First-principles data

the H_Zr defect 1.1 Å beneath the Si-terminated (021) surface of ZrSi2 (axes c < a < b, H sits at the side of the vacancy, whose formation is included) was studied in rev-vdW-DF2 (remark: this method missed its lab check on pure metals; metastable, as the impurity lies lower away from the site), where its energy to substitute H for Zr, with H from ½ H2(g) and Zr returned to Zr(s) equals 3.94 eV and its energy of the impurity at this site relative to the same kind of site 4.6 Å deep (negative means more stable here) equals -0.53 eV.

Within r²SCAN, an O atom (bonded to 1 In and 3 Zn; 3.45 Å from the defect) at an O vacancy holding one H (charge +1; as H on metal; the missing O was bonded to 3 In; nearest metals In at 2.1 Å, In at 2.3 Å, In at 2.5 Å, Zn at 3.4 Å and In at 3.5 Å) in amorphous In-Ga-Zn oxide (In:Ga:Zn = 5:1:6) (remark: such values missed their lab check; a learned potential made the glass) is found to have a ¹⁷O quadrupole coupling C_Q (eQV_zz/h) of -2.58 MHz and an asymmetry η_Q of the quadrupole coupling tensor of 0.62.

A Ge–Mn defect pair (Ge_Ga–Mn_Ga) in wurtzite gallium nitride (charge +1, spin 2, about C1 symmetry, nucleus: Ga with 4 N at 1.93 to 1.95 Å, 3.21 Å from the atom with the most spin) was studied in HSE06 (remark: the isotropic part lacks core polarization), where its principal value of A(⁶⁹Ga) closest to zero equals 13.4 MHz, its intermediate-magnitude principal value of the ⁶⁹Ga hyperfine tensor equals 14.3 MHz and its principal value of A(⁶⁹Ga) with the greatest magnitude equals 16.9 MHz.

An Ir atom occupying a Ta lattice site in Ta2C (tantalum hemicarbide) (P-3m1, #164) was studied in r²SCAN, where its partial charge on iridium from Bader analysis equals -0.81 e, its magnetic moment on the Ir atom equals 0 Bohr magnetons, its relaxation volume equals -3.4 Å³ and its nearest Ir–C separation equals 2.22 angstrom.

the reaction Al(iPr-amd)(CH3)2* → Al(iPr-amd)(CH3)* + CH3* on Al-terminated θ-CuAl2(001) (iPr-amd: N,N'-diisopropylacetamidinate) was studied in harmonic transition-state theory on optB88-vdW//rev-vdW-DF2 (remark: the same calculation in rev-vdW-DF2 missed its lab check on barriers; the barrier may be too low, as DFT didn't follow the whole path), where its base-10 logarithm of the reactive sticking coefficient at 300 °C equals -2.0.

the polar Pca2₁ phase of ZrO2 with 6.25 cat.% Sr and compensating vacancies on 3.12% of O sites (clamped to the polar phase's (001) plane at -2% biaxial strain, in its own lowest orientation, one quasi-random Zr30Sr2O62 cell) was studied in GGA-PBEsol (remark: not checked against measurements), where its shortest axis of the pseudocubic unit cell equals 4.955 angstrom, its intermediate pseudocubic lattice parameter equals 5.173 angstrom and its maximum pseudocubic lattice parameter equals 5.306 angstrom.

Within GGA-PBEsol, the band of the bend of OH bonded to two Al (the highest in wavenumber of 4 such; 4 modes per cell) at the reacting site after the step O-H* + MoF6 → O-MoF5* + HF on hydroxylated α-Al2O3(0001) slab bearing 15.3 bridging OH per square nanometer of surface (1.4 nm² cell) (remark: such values missed their lab check in r2SCAN+rVV10; the product may have lower forms) is found to have an intensity-weighted band centre (harmonic) of 943 1/cm.

A Zn atom (with a share of the trapped electrons; neighbours O at 1.95, 2.08 and 2.13 Å; nearest metal Ga at 2.40 Å; 1.39 Å from the defect) at an O vacancy (charge 0; the missing O was bonded to 2 Ga and 1 Zn; nearest metals Zn at 1.4 Å, Ga at 1.7 Å, Ga at 3.0 Å, Ga at 3.1 Å and Ga at 3.4 Å) in gallium zinc oxide (amorphous, 1 Ga per 1 Zn) was studied in HSE06 ΔSCF on r²SCAN geometries (remark: not checked against measurements; a learned potential made the glass), where its Zn 2p XPS binding energy shift vs. the mean over Zn atoms in the defect-free film equals -0.33 eV.

A C atom occupying a Mg lattice site in rutile magnesium fluoride (P42/mnm, #136) was studied in HSE06, where its distance between C and its nearest neighbor F in the -1 charge state equals 1.21 angstrom, its distance of the C atom from the lattice site, charge -1 equals 1.65 angstrom, its distance between C and its nearest neighbor F in the -2 charge state equals 1.30 angstrom and its distance of the C atom from the lattice site, charge -2 equals 1.78 angstrom.

Within r²SCAN+rVV10, the band of the antisymmetric C-H stretch of CH3 bonded to Ge (2 modes per cell) at the reacting site after the step GeH3CH3(g) → GeH2CH3* + H* (at the two atoms of one dimer (bare Si and bare Si)) on adsorbate-free Si(001)-(2x1) (2.4 nm² cell) (remark: not checked against measurements; the product may have lower forms) is found to have an infrared band strength per cell for out-of-plane polarisation of 2.9 km/mol.

One impact of a neutral 5 eV O atom on rearranged form of amorphous Si3N4 with F and NH (incident along the normal, on a line that passes 1.77 Å from H 0.7 Å above the top and 1.30 Å from N at the top, slab at 0 K, depths below the host's highest atom, negative above it) was studied in r²SCAN molecular dynamics (remark: the total energy wasn't well conserved; one trajectory, not a mean; a learned potential made the glass), where its PE gain (t = 44.6 fs) equals 0.67 eV, its PE gain (t = 60.2 fs) equals 1.12 eV, its PE gain (t = 86.2 fs) equals 1.84 eV, its PE gain (t = 125.1 fs) equals 1.61 eV, its PE gain (t = 190.5 fs) equals 1.41 eV and its PE gain (t = 231.2 fs) equals 1.21 eV.

The band of the scissor of CH2 bonded to two C (the lower in wavenumber of 2 such; one mode per cell) at the reacting site after the step Ru(EtCp)2 → C14H17Ru* + H* (Ru(EtCp)2 dissociates at a C-H bond of an ethyl's CH3) on Ir(111) with 0.25 ML of O in fcc hollows, (2×2) (1.0 nm² cell) was studied in r²SCAN+rVV10 (remark: not checked against measurements; the product may have lower forms), where its infrared band strength per cell for out-of-plane polarisation equals 0.0 km/mol.

Within PBEsol on HSE06 geometries, an Ag atom occupying a Si lattice site in 4H-silicon carbide (4H polytype, charge -2, spin 1/2, on the hexagonal site of Si, about C1 symmetry, nucleus: Ag with 4 C at 2.14 to 2.16 Å, part of the defect, 2.15 Å from the atom with the most spin) is found to have a spin density integrated over the atom's Voronoi cell of 0.187 electrons.

Within ωB97M-V/SMD//B3LYP-D4, the splitting of the Si–Br bond in Si(SiH3)3–Br (a cluster mimicking Si after halogen-based etching) on reaction with HF under aqueous conditions (4 further explicit waters, etchant at 1 mol/L, associative path) (remark: this method missed its lab check; no saddle was found, so a constrained structure stands in for it) is found to have a ΔG(isolated reactants → transition state 2) for cleavage of the Si–Br bond at 25 °C of -6.6 kJ/mol.

Within LDA on r²SCAN+rVV10 geometries, Mg_Hf at the 180° domain wall on (010) in polar orthorhombic HfO2 (space group Pca2_1) (with the tetragonal pattern kept and the polar layers in register, charge -2, defect at (0, 0, 0) of the non-polar parent's cell, one defect per 53 Å² of wall, wall moving with oxygen staying in its cation tetrahedron) (remark: not checked against measurements; may be far too low, as this method favours a form midway through the step) is found to have an energy barrier for moving the defect-free domain wall over the same wall area of 0.191 eV.

Within HSE06 ΔSCF on r²SCAN+rVV10 geometries, a surface Hf atom (bonded to 6 O, and to C of the adsorbate; 3.8 Å below the adsorbate-free surface's top heavy atom) beside intact adsorbed CF2 on amorphous HfO2 with 6.7 OH per nm² (coverage 0.84 per nm²) (remark: its lab check passed, but had no case like this; one small patch, and a learned potential made the glass; partly dissociated, with a bond stretched by over 18%; at best metastable, as a reacted form is lower; a bond of the surface opens; less sure for a transition metal in a compound) is found to have a ΔBE(Hf 4f7/2) vs. the substrate peak of 0.00 eV.

Within rev-vdW-DF2//r²SCAN+rVV10, the removal of one surface atom as ZrF4(g) on fluorinated ZrO2(-111) (monoclinic, rearranged, with F) following O → 2 F substitution at 3.0 sites/nm² (1.33 nm² cell) (remark: not checked against measurements; a rebuilt layer, which a real surface needn't reach; an upper bound) is found to have an energy cost of removal at the easiest site found, with any ligands abstracted from the surface of 2.07 eV.

Within RPBE, an O vacancy near the interface of SiO2 on Si(001) (model 3) (5.7 Å into the amorphous SiO2 from interface 1, total charge 0, reaction: Si-Si + a free H atom → Si• + H-Si, or a bridge of H) (remark: one path at one site in one model; the start is hardly a minimum; not checked against measurements) is found to have an activation barrier in the forward direction of 0.03 eV and an energy change of the reaction (products minus reactants) of -1.23 eV.

An ordered monolayer of the carboxylic acid C13H23F3O2 (R-COOH → RCOO* + ½ H2, R = 12,12,12-trifluorododecyl) on (111) face of bare aluminum (3.63 molecules per nm², 1 per cell) was studied in optB88-vdW on rev-vdW-DF2 geometries (remark: this kind of calculation missed its lab check; such changes were mostly too negative; noisy by about 0.05 eV; a thicker slab binds a little more weakly), where its work function shift ΔΦ on coating equals -0.32 eV.

the formation of Sn(SiCl3)Cl from SnCl2 and SiCl2 via gas-phase insertion was studied in ωB97X-D3(BJ), where its Hirshfeld partial charge on Sn in the reaction product equals 0.38 e and its Hirshfeld partial charge on Si in the reaction product equals 0.19 e.

Within PBE0-D3(BJ)//ωB97X-D3(BJ), the gas-phase dissociative electron attachment e⁻ + ScCl3(AsH3) → ScCl2(AsH3)⁻ (as loosely held pieces) + Cl (remark: not checked against measurements; another form is lower in this method) is found to have a thermodynamic threshold (T = 0 K) of 4.39 eV.

Within TASK, N substituting for O near the a-Al2O3/a-InGaZn4O7 interface (0.8 Å into the amorphous Al2O3 from interface 1, at a site bonded to 2 Al + 1 Zn) (remark: one site in one model; shallow levels aren't counted) is found to have a most stable defect charge state with the Fermi energy at the amorphous InGaZn4O7 valence-band edge of 0.00 e and a stable charge state at the CBM of amorphous InGaZn4O7 of -1 e.

The bound Cl–vacancy pair, with the vacancy on the B site, in TiB2 (titanium diboride) (P6/mmm, #191) (Cl next to 3 B and 6 Ti, including the vacancy's formation, Cl taken from Cl2 gas, removed B referred to the pure element) was studied in RPBE on rescaled r²SCAN geometries (remark: not checked against measurements), where its E_sol (no ZPE) equals 8.89 eV and its solution energy with zero-point vibrational energy (ZPVE) evaluated at the r2SCAN level equals 8.93 eV.

Within binary-encounter-Bethe (BEB) theory on Hartree-Fock orbitals with an ωB97M-V threshold, gaseous BMe2(O2CH) (name: (formato)dimethylborane) (remark: this method missed its lab check) is found to have a maximum total ionisation cross section by electron impact of 11.7 Å².